Calculated properties

When oxygen vacancy with incorporated nitrogen near the interface between amorphous La₂O₃ and the amorphous SiO₂ beneath it (1.8 Å deep in a-La₂O₃, measured from interface 1) is calculated with r2SCAN (remark: one site in one model; shallow levels aren't counted; the passivant doesn't stay bonded at the defect; the defect moves or rebonds away from this site; includes a wider rearrangement of the stack; a more oxidized form may be more stable; its depth differs with its charge), the q(E_F = E_VBM), a-La₂O₃ is 5 e and the thermodynamically stable charge state for E_F at the a-La₂O₃ CBM is -1 e.